DFT results

According to M06-SX, CoNi₃Pt₂Si₆ (P4mm, tetragonal) has a density of states within about 0.4 eV of the Fermi energy of 0.107 states/eV per atom.

At the DFT (PBEsol) level, Ir₅Ni₇ (P3m1, trigonal) shows a density of states within about 0.4 eV of the Fermi energy of 1.676 states/eV per atom, a spin polarization near EF of -7.89 % and a max. atomic spin moment ms of 0.655 μB.